First-principles data

r²SCAN gives Zr6Co2Al (space group Immm) a magnetization M of 0.0 μB per atom.